With DFT-r2SCAN, we obtain for MnRh2Al3 (P4/mmm) a site moments (Mn) of 2.95 μB and a site moments (Rh) of -0.06 μB.